Simulation summary

The etch step (*O)Si(CH3)3 + COF2(g) → (*O)SiF(CH3)2 + CH3(COF)(g) (COF2 replacing CH3) on α-cristobalite SiO2(101) with 2.4 OSiMe3 and 2.4 OH per nm² (1.63 nm² cell) was studied in ωB97M-V//r2SCAN+rVV10 (remark: not checked against measurements; a better way to the gas may need less), where its desorption energy of the volatile product equals 0.63 eV.
The reaction AsH3(g) + Cl* → AsH2* + HCl(g) (exchange with a surface group; the two bonds swap partners) at a surface Ge atom next to Ge on Si(001)-(2×1)-Cl surface (cell cross-section 2.36 nm² parallel to the surface) was studied in ωB97M-V//r2SCAN+rVV10 with a CCSD(T) cluster correction (remark: not checked against measurements; includes a rearrangement after desorption), where its desorption energy of the gas-phase product equals -0.16 eV.
Within HSE06-D3(BJ)//r2SCAN+rVV10 with a CCSD(T) cluster correction, the etch step (*Si)3Si• + Br2(g) → (*Si)3SiBr + Br(g) (the dangling bond taking Br from Br2) on Si(111) with a single hydrogen atom chemisorbed on each first-layer silicon atom (computational cell spanning 1.15 nm² in the surface plane) (remark: not checked against measurements; its electronic state is in doubt) is found to have a desorption energy E_des of the volatile product of 0.25 eV.
Within RPBE//r2SCAN+rVV10, the etch step *Hf + *OH + HF(g) → *Hf-F + H2O(g) (HF turning OH into H2O) on hydroxylated monoclinic HfO2(-111), with 2.3 terminal OH, 2.3 bridging OH and 2.3 H2O per nm² (1.31 nm² cell) (remark: not checked against measurements; a better way to the gas may need less) is found to have a desorption energy of the volatile product of 0.38 eV.
Within RPBE//r2SCAN+rVV10, the etch step *Mo + *OH + HCl(g) → *Mo-Cl + H2O(g) (HCl turning OH into H2O; once the site has reacted with 1 HCl) on Mo(110), with half a layer of O in threefold hollows (2×1) (simulation cell with a 1.12 nm² cross-section parallel to the surface) (remark: not checked against measurements; a better way to the gas may need less) is found to have a desorption energy of the volatile product of 0.18 eV.
Within r2SCAN+rVV10, the reaction Ga(C2H5)3(g) + H* → Ga(C2H5)2* + C2H6(g) (exchange with a surface group; the molecule's C atom bonds to the surface group's H atom, and the rest of the molecule stays on the surface) at a surface P atom on H-covered, 2×2-reconstructed InP(001) surface (every dimer bearing a single H, lateral cell area of 1.39 nm²) (remark: not checked against measurements; includes a rearrangement after desorption) is found to have a desorption energy of the gas-phase product of -0.14 eV.
Within RPBE//r2SCAN+rVV10, the reaction N-H* + ZrCp(NMe2)3 → N-Zr(C5H5)(NMe2)2* + HNMe2 (first ligand exchange) on AlN(10-10) with Al-NH2 and N-H surface groups, one on each top Al and N atom (cell cross-section 0.93 nm² parallel to the surface) (remark: not checked against measurements; includes a rearrangement after desorption) is found to have a desorption energy of the gas-phase product of -1.59 eV.
Within rev-vdW-DF2//r2SCAN+rVV10, the etch step *RhBr + *Br → RhBr2(g) (the Rh is an adatom, and takes Br from the terrace) on Rh(111) + 4.0 Br nm⁻² (terrace) (simulation cell with a 0.99 nm² cross-section parallel to the surface) (remark: not checked against measurements; its electronic state is in doubt; r2SCAN+rVV10's magnetism here may be an artefact; the open-shell product is less sure) is found to have a desorption energy of the volatile product of 4.44 eV and an energy to desorb the gaseous product from its lowest-energy adsorbed form found of 4.53 eV.